Calculated properties

* bare (110) face of tungsten, reaction [C4H9S]* + Mo(PhEt)2 → [C4H9S]Mo(PhEt)* + PhEt (Mo(PhEt)2 = bis(ethylbenzene)molybdenum) at a full inhibitor layer of butanethiol (bound by BuSH → C4H9S* + ½ H2; 6.1 per nm²), 1.48 nm² supercell: optB88-vdW//r2SCAN+rVV10 (remark: not checked against measurements; a structure isn't fully relaxed; from a constrained structure, not a true saddle; its electronic state is in doubt) transition-state energy referenced to the reactants at infinite separation 9.19 eV